Relaxed structures from a DFT study of HCOO adsorbed on Ir(111) precovered with 1.9 hfac per nm²

They can include metastable forms and reference structures, such as a clean host or a free molecule. Learned potentials proposed many of the starting structures, and made any amorphous part.

A slab (C16F18H4Ir150O8), relaxed in rev-vdW-DF2 with the first 100 atoms held:
196
Lattice="13.643 0 0 -6.8215 11.8152 0 0 0 30" pbc="T T F"
Ir 1.364 0.788 6
Ir 4.093 0.788 6
Ir 6.821 0.788 6
Ir 9.55 0.788 6
Ir 12.279 0.788 6
Ir 0 3.151 6
Ir 2.729 3.151 6
Ir 5.457 3.151 6
Ir 8.186 3.151 6
Ir 10.914 3.151 6
Ir -1.364 5.514 6
Ir 1.364 5.514 6
Ir 4.093 5.514 6
Ir 6.822 5.514 6
Ir 9.55 5.514 6
Ir -2.729 7.877 6
Ir 0 7.877 6
Ir 2.729 7.877 6
Ir 5.457 7.877 6
Ir 8.186 7.877 6
Ir -4.093 10.24 6
Ir -1.364 10.24 6
Ir 1.364 10.24 6
Ir 4.093 10.24 6
Ir 6.822 10.24 6
Ir 0 0 8.228
Ir 2.729 0 8.228
Ir 5.457 0 8.228
Ir 8.186 0 8.228
Ir 10.914 0 8.228
Ir -1.364 2.363 8.228
Ir 1.364 2.363 8.228
Ir 4.093 2.363 8.228
Ir 6.822 2.363 8.228
Ir 9.55 2.363 8.228
Ir -2.729 4.726 8.228
Ir 0 4.726 8.228
Ir 2.729 4.726 8.228
Ir 5.457 4.726 8.228
Ir 8.186 4.726 8.228
Ir -4.093 7.089 8.228
Ir -1.364 7.089 8.228
Ir 1.364 7.089 8.228
Ir 4.093 7.089 8.228
Ir 6.821 7.089 8.228
Ir -5.457 9.452 8.228
Ir -2.729 9.452 8.228
Ir 0 9.452 8.228
Ir 2.729 9.452 8.228
Ir 5.457 9.452 8.228
Ir 0 1.575 10.456
Ir 2.729 1.575 10.456
Ir 5.457 1.575 10.456
Ir 8.186 1.575 10.456
Ir 10.914 1.575 10.456
Ir -1.364 3.938 10.456
Ir 1.364 3.938 10.456
Ir 4.093 3.938 10.456
Ir 6.822 3.938 10.456
Ir 9.55 3.938 10.456
Ir -2.729 6.301 10.456
Ir 0 6.301 10.456
Ir 2.729 6.301 10.456
Ir 5.457 6.301 10.456
Ir 8.186 6.301 10.456
Ir -4.093 8.665 10.456
Ir -1.364 8.665 10.456
Ir 1.364 8.665 10.456
Ir 4.093 8.665 10.456
Ir 6.821 8.665 10.456
Ir -5.457 11.027 10.456
Ir -2.729 11.027 10.456
Ir 0 11.027 10.456
Ir 2.729 11.027 10.456
Ir 5.457 11.027 10.456
Ir 1.364 0.788 12.684
Ir 4.093 0.788 12.684
Ir 6.821 0.788 12.684
Ir 9.55 0.788 12.684
Ir 12.279 0.788 12.684
Ir 0 3.151 12.684
Ir 2.729 3.151 12.684
Ir 5.457 3.151 12.684
Ir 8.186 3.151 12.684
Ir 10.914 3.151 12.684
Ir -1.364 5.514 12.684
Ir 1.364 5.514 12.684
Ir 4.093 5.514 12.684
Ir 6.822 5.514 12.684
Ir 9.55 5.514 12.684
Ir -2.729 7.877 12.684
Ir 0 7.877 12.684
Ir 2.729 7.877 12.684
Ir 5.457 7.877 12.684
Ir 8.186 7.877 12.684
Ir -4.093 10.24 12.684
Ir -1.364 10.24 12.684
Ir 1.364 10.24 12.684
Ir 4.093 10.24 12.684
Ir 6.822 10.24 12.684
Ir 5.455 0.019 14.905
Ir 8.192 0.003 14.887
Ir -1.365 2.375 14.894
Ir 1.358 2.371 14.881
Ir 4.096 2.372 14.903
Ir 6.808 2.374 14.92
Ir 9.548 2.381 14.909
Ir -2.728 4.731 14.905
Ir -0.008 4.734 14.916
Ir 2.732 4.741 14.947
Ir 5.45 4.724 14.907
Ir 8.187 4.71 14.934
Ir -4.086 7.077 14.895
Ir -1.36 7.078 14.905
Ir 1.362 7.08 14.948
Ir 6.815 7.079 14.923
Ir -2.723 9.449 14.869
Ir 0.023 9.439 14.913
Ir 2.741 9.434 14.913
Ir 5.474 9.45 14.9
Ir 8.184 9.452 14.898
Ir -4.107 11.81 14.913
Ir 4.111 11.811 14.897
Ir 6.821 11.801 14.923
Ir 4.104 7.083 14.957
Ir 2.699 1.58 17.05
Ir 8.223 6.318 17.05
Ir -4.058 8.662 17.047
Ir 10.915 1.538 17.055
Ir -0.014 1.58 17.078
Ir 5.47 1.551 17.131
Ir 8.173 1.56 17.069
Ir 1.332 3.896 17.077
Ir 9.534 3.887 17.117
Ir -0.012 6.275 17.118
Ir 2.723 6.294 17.129
Ir 5.504 6.322 17.101
Ir -1.386 8.707 17.053
Ir 1.353 8.691 17.128
Ir 4.09 8.703 17.065
Ir 6.879 8.67 17.138
Ir -2.719 11.012 17.053
Ir 0.001 11.025 17.065
Ir -5.438 11.062 17.137
Ir 2.706 11.071 17.054
Ir -1.381 3.913 17.191
Ir 4.053 3.897 17.158
Ir 6.801 3.964 17.194
Ir -2.73 6.33 17.166
Ir 5.444 11.018 17.219
O 10.108 3.689 19.039
O 5.824 5.95 19.039
O 4.259 9.111 19.01
C -2.281 4.241 19.107
C 6.036 4.583 19.115
C 5.315 9.989 19.12
O 5.15 1.565 19.222
C 4.636 3.929 19.235
C -2.456 5.794 19.232
O -0.167 6.495 19.188
O 2.708 6.569 19.196
O 1.577 8.554 19.192
C 6.607 9.123 19.217
O -5.268 10.771 19.219
C 4.542 2.561 19.697
C -1.294 6.477 19.744
C 2.194 7.595 19.744
C 7.786 9.792 19.736
H 3.967 4.604 19.785
H -3.357 5.998 19.822
H 6.38 8.198 19.769
F 12.125 2.258 20.196
F 3.947 11.635 20.203
C -1.557 3.594 20.307
C 6.959 4.338 20.325
F 8.04 5.146 20.29
F 7.38 3.059 20.408
F -0.281 4.036 20.448
C 5.028 10.848 20.367
F 6.085 11.628 20.698
F 2.48 2.976 20.818
H 2.29 7.651 20.841
F 8.865 7.978 20.769
F -1.591 8.584 20.751
F 3.291 0.952 20.945
C 3.619 2.249 20.902
C -5.221 9.239 21.032
C -1.354 7.285 21.061
F -4.189 9.976 21.446
F 4.779 10.044 21.435
F -2.208 3.894 21.461
F 6.295 4.621 21.48
F -0.184 7.217 21.724
F -2.329 6.858 21.876
F 7.514 9.158 22.022
F 4.242 2.577 22.054

A slab (C16F18H4Ir150O8), relaxed in rev-vdW-DF2 with the first 100 atoms held:
196
Lattice="13.643 0 0 -6.8215 11.8152 0 0 0 30" pbc="T T F"
Ir 1.364 0.788 6
Ir 4.093 0.788 6
Ir 6.821 0.788 6
Ir 9.55 0.788 6
Ir 12.279 0.788 6
Ir 0 3.151 6
Ir 2.729 3.151 6
Ir 5.457 3.151 6
Ir 8.186 3.151 6
Ir 10.914 3.151 6
Ir -1.364 5.514 6
Ir 1.364 5.514 6
Ir 4.093 5.514 6
Ir 6.822 5.514 6
Ir 9.55 5.514 6
Ir -2.729 7.877 6
Ir 0 7.877 6
Ir 2.729 7.877 6
Ir 5.457 7.877 6
Ir 8.186 7.877 6
Ir -4.093 10.24 6
Ir -1.364 10.24 6
Ir 1.364 10.24 6
Ir 4.093 10.24 6
Ir 6.822 10.24 6
Ir 0 0 8.228
Ir 2.729 0 8.228
Ir 5.457 0 8.228
Ir 8.186 0 8.228
Ir 10.914 0 8.228
Ir -1.364 2.363 8.228
Ir 1.364 2.363 8.228
Ir 4.093 2.363 8.228
Ir 6.822 2.363 8.228
Ir 9.55 2.363 8.228
Ir -2.729 4.726 8.228
Ir 0 4.726 8.228
Ir 2.729 4.726 8.228
Ir 5.457 4.726 8.228
Ir 8.186 4.726 8.228
Ir -4.093 7.089 8.228
Ir -1.364 7.089 8.228
Ir 1.364 7.089 8.228
Ir 4.093 7.089 8.228
Ir 6.821 7.089 8.228
Ir -5.457 9.452 8.228
Ir -2.729 9.452 8.228
Ir 0 9.452 8.228
Ir 2.729 9.452 8.228
Ir 5.457 9.452 8.228
Ir 0 1.575 10.456
Ir 2.729 1.575 10.456
Ir 5.457 1.575 10.456
Ir 8.186 1.575 10.456
Ir 10.914 1.575 10.456
Ir -1.364 3.938 10.456
Ir 1.364 3.938 10.456
Ir 4.093 3.938 10.456
Ir 6.822 3.938 10.456
Ir 9.55 3.938 10.456
Ir -2.729 6.301 10.456
Ir 0 6.301 10.456
Ir 2.729 6.301 10.456
Ir 5.457 6.301 10.456
Ir 8.186 6.301 10.456
Ir -4.093 8.665 10.456
Ir -1.364 8.665 10.456
Ir 1.364 8.665 10.456
Ir 4.093 8.665 10.456
Ir 6.821 8.665 10.456
Ir -5.457 11.027 10.456
Ir -2.729 11.027 10.456
Ir 0 11.027 10.456
Ir 2.729 11.027 10.456
Ir 5.457 11.027 10.456
Ir 1.364 0.788 12.684
Ir 4.093 0.788 12.684
Ir 6.821 0.788 12.684
Ir 9.55 0.788 12.684
Ir 12.279 0.788 12.684
Ir 0 3.151 12.684
Ir 2.729 3.151 12.684
Ir 5.457 3.151 12.684
Ir 8.186 3.151 12.684
Ir 10.914 3.151 12.684
Ir -1.364 5.514 12.684
Ir 1.364 5.514 12.684
Ir 4.093 5.514 12.684
Ir 6.822 5.514 12.684
Ir 9.55 5.514 12.684
Ir -2.729 7.877 12.684
Ir 0 7.877 12.684
Ir 2.729 7.877 12.684
Ir 5.457 7.877 12.684
Ir 8.186 7.877 12.684
Ir -4.093 10.24 12.684
Ir -1.364 10.24 12.684
Ir 1.364 10.24 12.684
Ir 4.093 10.24 12.684
Ir 6.822 10.24 12.684
Ir 2.717 0 14.913
Ir 5.457 0.015 14.886
Ir 8.191 0.014 14.906
Ir -1.345 2.361 14.919
Ir 1.364 2.367 14.913
Ir 4.104 2.383 14.919
Ir 6.827 2.375 14.927
Ir 9.55 2.359 14.914
Ir 0.006 4.712 14.902
Ir 5.452 4.732 14.896
Ir 8.178 4.723 14.9
Ir 10.92 4.711 14.896
Ir -1.351 7.075 14.901
Ir 1.35 7.075 14.941
Ir 4.081 7.095 14.936
Ir 6.819 7.101 14.903
Ir 9.548 7.082 14.877
Ir 0.015 9.449 14.906
Ir 2.732 9.439 14.917
Ir -2.73 9.455 14.88
Ir 5.467 9.456 14.9
Ir 8.176 9.461 14.895
Ir 4.108 11.813 14.902
Ir 2.726 4.738 14.963
Ir 6.82 11.814 14.95
Ir -2.773 6.316 17.049
Ir 5.496 6.321 17.05
Ir -4.077 8.645 17.049
Ir -0.026 11.014 17.045
Ir 2.72 11.058 17.049
Ir -0.027 1.567 17.141
Ir 2.758 1.569 17.052
Ir 8.205 1.589 17.14
Ir 10.914 1.584 17.073
Ir 1.362 3.912 17.141
Ir 4.104 3.946 17.107
Ir 9.549 3.952 17.075
Ir -0.072 6.323 17.092
Ir 2.718 6.311 17.126
Ir 8.185 6.299 17.068
Ir -1.4 8.691 17.057
Ir 1.336 8.691 17.126
Ir 4.081 8.683 17.076
Ir -5.43 11.043 17.125
Ir -2.719 11.018 17.064
Ir 5.474 1.546 17.171
Ir -1.386 3.963 17.192
Ir 6.817 3.952 17.196
Ir 6.858 8.656 17.163
Ir 5.421 11.008 17.213
O 4.621 4.118 19.047
O -0.434 5.948 19.037
O 4.208 9.134 19.014
C 5.908 3.618 19.112
C -0.621 4.58 19.103
C 5.266 10.016 19.13
O 8.064 1.3 19.223
O 0.357 1.589 19.2
C 0.8 3.953 19.221
O 2.63 6.545 19.196
O 1.428 8.488 19.198
C 6.561 9.154 19.24
O -5.288 10.773 19.203
C 5.774 2.071 19.253
C 6.918 1.323 19.735
C 0.904 2.603 19.709
C 7.746 9.823 19.748
H 4.869 1.845 19.832
H 1.456 4.642 19.766
C 2.034 7.524 19.75
H 6.33 8.25 19.822
F 6.626 5.666 20.145
F -2.696 4.99 20.232
F 3.929 11.733 20.155
C -1.551 4.283 20.297
C 6.614 4.318 20.293
F 11.771 2.97 20.384
F 7.895 3.909 20.442
C 4.949 10.877 20.375
F 2.671 1.336 20.677
F 8.908 8.068 20.799
F -1.172 11.451 20.809
F 6.015 11.594 20.793
H 2.049 7.532 20.853
C 6.733 0.432 20.987
C 1.744 2.28 20.971
C -5.26 9.295 21.054
F 0.978 11.473 21.21
F 2.388 3.361 21.443
F 4.583 10.075 21.409
F 5.965 4.052 21.453
F -0.929 4.618 21.462
F -4.283 10.094 21.494
F 0.947 1.797 21.942
F 7.458 9.159 22.024
F 6.514 1.198 22.077

A slab (C16F18H4Ir150O8), relaxed in rev-vdW-DF2 with the first 100 atoms held:
196
Lattice="13.643 0 0 -6.8215 11.8152 0 0 0 30" pbc="T T F"
Ir 1.364 0.788 6
Ir 4.093 0.788 6
Ir 6.821 0.788 6
Ir 9.55 0.788 6
Ir 12.279 0.788 6
Ir 0 3.151 6
Ir 2.729 3.151 6
Ir 5.457 3.151 6
Ir 8.186 3.151 6
Ir 10.914 3.151 6
Ir -1.364 5.514 6
Ir 1.364 5.514 6
Ir 4.093 5.514 6
Ir 6.822 5.514 6
Ir 9.55 5.514 6
Ir -2.729 7.877 6
Ir 0 7.877 6
Ir 2.729 7.877 6
Ir 5.457 7.877 6
Ir 8.186 7.877 6
Ir -4.093 10.24 6
Ir -1.364 10.24 6
Ir 1.364 10.24 6
Ir 4.093 10.24 6
Ir 6.822 10.24 6
Ir 0 0 8.228
Ir 2.729 0 8.228
Ir 5.457 0 8.228
Ir 8.186 0 8.228
Ir 10.914 0 8.228
Ir -1.364 2.363 8.228
Ir 1.364 2.363 8.228
Ir 4.093 2.363 8.228
Ir 6.822 2.363 8.228
Ir 9.55 2.363 8.228
Ir -2.729 4.726 8.228
Ir 0 4.726 8.228
Ir 2.729 4.726 8.228
Ir 5.457 4.726 8.228
Ir 8.186 4.726 8.228
Ir -4.093 7.089 8.228
Ir -1.364 7.089 8.228
Ir 1.364 7.089 8.228
Ir 4.093 7.089 8.228
Ir 6.821 7.089 8.228
Ir -5.457 9.452 8.228
Ir -2.729 9.452 8.228
Ir 0 9.452 8.228
Ir 2.729 9.452 8.228
Ir 5.457 9.452 8.228
Ir 0 1.575 10.456
Ir 2.729 1.575 10.456
Ir 5.457 1.575 10.456
Ir 8.186 1.575 10.456
Ir 10.914 1.575 10.456
Ir -1.364 3.938 10.456
Ir 1.364 3.938 10.456
Ir 4.093 3.938 10.456
Ir 6.822 3.938 10.456
Ir 9.55 3.938 10.456
Ir -2.729 6.301 10.456
Ir 0 6.301 10.456
Ir 2.729 6.301 10.456
Ir 5.457 6.301 10.456
Ir 8.186 6.301 10.456
Ir -4.093 8.665 10.456
Ir -1.364 8.665 10.456
Ir 1.364 8.665 10.456
Ir 4.093 8.665 10.456
Ir 6.821 8.665 10.456
Ir -5.457 11.027 10.456
Ir -2.729 11.027 10.456
Ir 0 11.027 10.456
Ir 2.729 11.027 10.456
Ir 5.457 11.027 10.456
Ir 1.364 0.788 12.684
Ir 4.093 0.788 12.684
Ir 6.821 0.788 12.684
Ir 9.55 0.788 12.684
Ir 12.279 0.788 12.684
Ir 0 3.151 12.684
Ir 2.729 3.151 12.684
Ir 5.457 3.151 12.684
Ir 8.186 3.151 12.684
Ir 10.914 3.151 12.684
Ir -1.364 5.514 12.684
Ir 1.364 5.514 12.684
Ir 4.093 5.514 12.684
Ir 6.822 5.514 12.684
Ir 9.55 5.514 12.684
Ir -2.729 7.877 12.684
Ir 0 7.877 12.684
Ir 2.729 7.877 12.684
Ir 5.457 7.877 12.684
Ir 8.186 7.877 12.684
Ir -4.093 10.24 12.684
Ir -1.364 10.24 12.684
Ir 1.364 10.24 12.684
Ir 4.093 10.24 12.684
Ir 6.822 10.24 12.684
Ir 0.009 0.006 14.9
Ir 2.712 0.001 14.922
Ir 8.183 0 14.888
Ir 10.911 0.006 14.869
Ir 4.098 2.344 14.93
Ir -1.354 2.368 14.905
Ir 1.36 2.356 14.9
Ir 6.825 2.366 14.901
Ir 9.553 2.395 14.904
Ir -2.726 4.737 14.944
Ir 0.014 4.732 14.937
Ir 2.717 4.71 14.902
Ir 5.485 4.706 14.918
Ir 8.184 4.718 14.905
Ir -4.073 7.076 14.908
Ir -1.35 7.09 14.898
Ir 1.359 7.098 14.908
Ir 4.092 7.094 14.898
Ir 6.823 7.098 14.892
Ir -2.722 9.448 14.893
Ir 2.724 9.44 14.941
Ir 5.454 9.452 14.908
Ir 8.17 9.457 14.939
Ir -1.369 11.813 14.878
Ir 0.002 9.469 14.963
Ir 2.75 6.294 17.049
Ir 8.161 6.326 17.044
Ir -4.107 8.663 17.05
Ir 5.419 11.063 17.04
Ir 5.4 1.534 17.091
Ir 8.23 1.536 17.096
Ir 10.913 1.566 17.062
Ir -1.355 3.928 17.062
Ir 9.561 3.917 17.12
Ir 1.39 3.968 17.113
Ir 4.119 3.952 17.053
Ir -2.763 6.308 17.113
Ir 5.454 6.266 17.05
Ir 1.366 8.699 17.129
Ir 4.102 8.655 17.132
Ir 6.801 8.654 17.127
Ir -5.454 11.025 17.133
Ir -2.753 11.007 17.061
Ir 2.755 11.041 17.055
Ir -0.045 11.051 17.117
Ir -0.038 1.562 17.171
Ir 2.708 1.61 17.193
Ir 0.013 6.309 17.155
Ir -1.408 8.656 17.19
Ir 6.827 3.927 17.329
O 6.304 0.677 18.841
C 7.449 1.506 19.032
O -2.637 6.844 19.045
C 1.964 2.235 19.116
O 1.751 3.594 19.056
O 9.199 4.004 19.116
C -1.564 7.705 19.11
C 0.555 1.564 19.24
C -0.279 6.818 19.236
O 1.488 8.454 19.195
O 4.3 8.582 19.215
O 6.578 8.604 19.21
O -5.709 11.037 19.215
C 6.994 2.925 19.259
C 7.877 4.057 19.314
C 0.906 7.48 19.737
C 0.558 0.211 19.754
H -0.091 2.224 19.833
H 6.061 3.018 19.821
H -0.529 5.924 19.822
C 5.441 8.559 19.767
F 8.132 6.338 19.978
F 1.688 11.403 20.015
C 8.275 0.911 20.187
F -2.993 9.305 20.178
F 9.467 1.522 20.339
C 2.896 1.97 20.316
F 3.986 2.772 20.275
C 7.5 5.186 20.286
F 6.166 5.433 20.323
C -1.809 8.667 20.293
F 3.32 0.689 20.379
F -0.838 9.605 20.403
F 2.672 6.213 20.654
F 5.323 11.366 20.688
H 5.442 8.491 20.869
C 1.613 6.98 21.02
C 6.599 11.696 21.047
F 7.594 1.048 21.355
F 2.255 2.238 21.484
F 7.881 4.834 21.535
F -1.83 7.975 21.462
F 7.134 10.652 21.696
F 0.801 6.232 21.788
F 2.07 8.009 21.751
F -0.292 0.924 21.887

A slab (C16F18H4Ir150O8), relaxed in rev-vdW-DF2 with the first 100 atoms held:
196
Lattice="13.643 0 0 -6.8215 11.8152 0 0 0 30" pbc="T T F"
Ir 1.364 0.788 6
Ir 4.093 0.788 6
Ir 6.821 0.788 6
Ir 9.55 0.788 6
Ir 12.279 0.788 6
Ir 0 3.151 6
Ir 2.729 3.151 6
Ir 5.457 3.151 6
Ir 8.186 3.151 6
Ir 10.914 3.151 6
Ir -1.364 5.514 6
Ir 1.364 5.514 6
Ir 4.093 5.514 6
Ir 6.822 5.514 6
Ir 9.55 5.514 6
Ir -2.729 7.877 6
Ir 0 7.877 6
Ir 2.729 7.877 6
Ir 5.457 7.877 6
Ir 8.186 7.877 6
Ir -4.093 10.24 6
Ir -1.364 10.24 6
Ir 1.364 10.24 6
Ir 4.093 10.24 6
Ir 6.822 10.24 6
Ir 0 0 8.228
Ir 2.729 0 8.228
Ir 5.457 0 8.228
Ir 8.186 0 8.228
Ir 10.914 0 8.228
Ir -1.364 2.363 8.228
Ir 1.364 2.363 8.228
Ir 4.093 2.363 8.228
Ir 6.822 2.363 8.228
Ir 9.55 2.363 8.228
Ir -2.729 4.726 8.228
Ir 0 4.726 8.228
Ir 2.729 4.726 8.228
Ir 5.457 4.726 8.228
Ir 8.186 4.726 8.228
Ir -4.093 7.089 8.228
Ir -1.364 7.089 8.228
Ir 1.364 7.089 8.228
Ir 4.093 7.089 8.228
Ir 6.821 7.089 8.228
Ir -5.457 9.452 8.228
Ir -2.729 9.452 8.228
Ir 0 9.452 8.228
Ir 2.729 9.452 8.228
Ir 5.457 9.452 8.228
Ir 0 1.575 10.456
Ir 2.729 1.575 10.456
Ir 5.457 1.575 10.456
Ir 8.186 1.575 10.456
Ir 10.914 1.575 10.456
Ir -1.364 3.938 10.456
Ir 1.364 3.938 10.456
Ir 4.093 3.938 10.456
Ir 6.822 3.938 10.456
Ir 9.55 3.938 10.456
Ir -2.729 6.301 10.456
Ir 0 6.301 10.456
Ir 2.729 6.301 10.456
Ir 5.457 6.301 10.456
Ir 8.186 6.301 10.456
Ir -4.093 8.665 10.456
Ir -1.364 8.665 10.456
Ir 1.364 8.665 10.456
Ir 4.093 8.665 10.456
Ir 6.821 8.665 10.456
Ir -5.457 11.027 10.456
Ir -2.729 11.027 10.456
Ir 0 11.027 10.456
Ir 2.729 11.027 10.456
Ir 5.457 11.027 10.456
Ir 1.364 0.788 12.684
Ir 4.093 0.788 12.684
Ir 6.821 0.788 12.684
Ir 9.55 0.788 12.684
Ir 12.279 0.788 12.684
Ir 0 3.151 12.684
Ir 2.729 3.151 12.684
Ir 5.457 3.151 12.684
Ir 8.186 3.151 12.684
Ir 10.914 3.151 12.684
Ir -1.364 5.514 12.684
Ir 1.364 5.514 12.684
Ir 4.093 5.514 12.684
Ir 6.822 5.514 12.684
Ir 9.55 5.514 12.684
Ir -2.729 7.877 12.684
Ir 0 7.877 12.684
Ir 2.729 7.877 12.684
Ir 5.457 7.877 12.684
Ir 8.186 7.877 12.684
Ir -4.093 10.24 12.684
Ir -1.364 10.24 12.684
Ir 1.364 10.24 12.684
Ir 4.093 10.24 12.684
Ir 6.822 10.24 12.684
Ir 10.91 0.014 14.901
Ir 1.363 2.361 14.88
Ir 4.094 2.371 14.893
Ir 6.816 2.376 14.909
Ir 9.553 2.371 14.901
Ir 12.262 2.372 14.91
Ir -0.016 4.725 14.897
Ir 2.729 4.726 14.889
Ir 5.457 4.718 14.931
Ir 8.191 4.715 14.931
Ir 10.907 4.729 14.902
Ir -4.075 7.094 14.94
Ir -1.377 7.1 14.931
Ir 1.363 7.092 14.919
Ir 4.094 7.08 14.943
Ir 6.822 7.077 14.895
Ir -5.44 9.439 14.905
Ir 2.727 9.445 14.909
Ir 5.442 9.436 14.907
Ir -2.715 9.454 14.903
Ir 0.005 9.451 14.942
Ir -6.82 11.814 14.885
Ir -4.076 11.811 14.896
Ir -1.364 11.804 14.92
Ir 1.347 11.812 14.911
Ir 8.177 1.576 17.049
Ir 0.008 6.301 17.046
Ir 2.741 11.057 17.045
Ir 0.007 1.579 17.065
Ir 2.719 1.582 17.064
Ir 5.427 1.583 17.072
Ir 10.938 1.554 17.115
Ir 1.342 3.896 17.053
Ir -2.71 6.327 17.12
Ir 2.706 6.255 17.077
Ir 8.182 6.319 17.051
Ir -4.141 8.681 17.106
Ir 1.382 8.661 17.107
Ir 4.111 8.697 17.131
Ir 6.812 8.67 17.06
Ir 5.474 11.025 17.058
Ir -5.492 11.063 17.054
Ir 0.005 11.079 17.139
Ir 4.067 3.934 17.202
Ir 6.819 3.916 17.155
Ir 9.555 3.911 17.16
Ir -1.353 3.97 17.193
Ir 5.503 6.288 17.154
Ir -1.344 8.689 17.179
Ir -2.771 11.025 17.183
O 2.841 5.787 19.034
O -4.009 9.184 19.038
C -2.087 4.578 19.115
C 3.905 4.911 19.1
O -2.324 5.934 19.055
C -2.97 10.085 19.108
O 10.694 1.517 19.192
C 10.163 3.871 19.236
C 5.19 5.798 19.225
O 1.622 8.538 19.186
O 3.896 8.639 19.213
O 0.085 10.925 19.231
O 6.986 4.194 19.255
C -1.645 9.249 19.256
C 10.184 2.516 19.757
H 9.509 4.518 19.832
C 6.362 5.157 19.77
H 4.932 6.706 19.779
H -1.868 8.345 19.844
C 2.756 8.518 19.755
C -0.531 10.006 19.817
F -4.47 11.729 20.009
F 0.025 5.042 20.141
F 2.504 3.3 20.196
C 3.666 3.97 20.299
C -1.118 4.34 20.291
C -3.318 11.061 20.253
F -0.793 3.031 20.431
F 4.662 3.065 20.445
F 4.475 0.168 20.452
F 8.189 1.863 20.821
F 8.237 6.072 20.906
H 2.749 8.399 20.85
C 9.483 2.172 21.093
C 6.964 5.652 21.11
C -0.066 9.744 21.278
F -3.497 10.386 21.412
F -1.686 4.738 21.458
F 3.619 4.697 21.451
F -0.014 8.417 21.524
F 1.153 10.271 21.501
F 6.271 6.68 21.63
F 10.054 1.112 21.684
F 9.5 3.206 21.951
F 6.983 4.652 22.008
F -0.918 10.296 22.16
